Simulation summary

compound; space group; case; method; remark; result
zinc indium selenide (ZnIn2Se4); R3m; +2% (0001) biaxial strain; rev-vdW-DF2; -; "E(ε) − E(0) 5.877 meV/atom; average in-plane stress (σ_xx + σ_yy)/2 (tensile > 0) 1.757 GPa"
Nb7Cu; I4/mmm; +3.6% shear strain between [001] and [100]; GFN1-xTB (tight binding); -; "E(ε) − E(0) 3.476 meV/atom; shear stress σ_s 1.726 GPa"
AlAsIn3P3; P3m1; -0.75% (0001) biaxial strain; GFN1-xTB (tight binding); -; "E(ε) − E(0) 1.035 meV/atom; average in-plane stress (σ_xx + σ_yy)/2 (tensile > 0) -0.884 GPa"
OSc3; P6_322; +1.5% (0001) biaxial strain; PET-OMAD-S (machine-learned potential); -; "E(ε) − E(0) 4.148 meV/atom; average in-plane stress (σ_xx + σ_yy)/2 (tensile > 0) 2.544 GPa"
Ge2SeTe; -; two-dimensional structure, +0.75% in-plane biaxial strain; DFT-PBEsol; -; "E(ε) − E(0) 0.740 meV/atom; mean in-plane stress (σ_xx + σ_yy)/2 (negative in compression) 0.471 N/m"
Ag4Sr; I4/mmm; +1.6% equibiaxial strain in (100), other strain components zero; PET-MAD-S 1.6 (machine-learned potential); -; "E(ε) − E(0) 4.692 meV/atom; average in-plane stress (σ_xx + σ_yy)/2 (tensile > 0) 1.939 GPa"
Mo2IrPt5; Amm2; +2% biaxial strain in the (001) plane; PET-OMat-S (machine-learned potential); -; "E(ε) − E(0) 16.00 meV/atom; average in-plane stress (σ_xx + σ_yy)/2 (tensile > 0) 8.040 GPa"
tritin tetroxide (Sn3O4); P2_1/c; -1.5% (100) biaxial strain; r2SCAN+rVV10; -; "E(ε) − E(0) 4.535 meV/atom; average in-plane stress (σ_xx + σ_yy)/2 (tensile > 0) -2.757 GPa"
Lu2MoW; P4mm; -3% (100) biaxial strain; DFT-r2SCAN; doubtful; E(ε) − E(0) 27.44 meV/atom
PtSCl2; P-1; +1.2% biaxial strain in the (100) plane; vdW-DF-C09; -; "E(ε) − E(0) 0.796 meV/atom; average in-plane stress (σ_xx + σ_yy)/2 (tensile > 0) 0.521 GPa"
GeO5Sc2; C2/c; +1% strain applied along the [010] axis; rigid-ion Morse (force field); -; "E(ε) − E(0) 0.739 meV/atom; σ (uniaxial, tension positive) 1.858 GPa"
Fe5Co2Ni5; C2/m; +1.12% shear strain between [010] and [001]; MACE-MPA-0 (machine-learned potential); -; "E(ε) − E(0) 0.534 meV/atom; shear stress σ_s 1.336 GPa"
MoSeTe; Cm; -1.5% (100) biaxial strain; DFT (LDA); -; "E(ε) − E(0) 6.189 meV/atom; average in-plane stress (σ_xx + σ_yy)/2 (tensile > 0) -3.029 GPa"
CdSnO3; R-3c; -1% biaxial strain in the (0001) plane; SevenNet-0+D3(BJ) (machine-learned potential); -; "E(ε) − E(0) 2.627 meV/atom; average in-plane stress (σ_xx + σ_yy)/2 (tensile > 0) -3.360 GPa"
AgCa8CuPd6; Fmm2; -4.5% (100) biaxial strain; CHGNet 0.3.0 (machine-learned potential); -; "E(ε) − E(0) 13.26 meV/atom; average in-plane stress (σ_xx + σ_yy)/2 (tensile > 0) -2.034 GPa"
hexalithium uranate (Li6UO6); R-3m; +1% strain applied along the [1-100] axis; DFT-PBEsol; -; "E(ε) − E(0) 0.352 meV/atom; σ (uniaxial, tension positive) 1.003 GPa"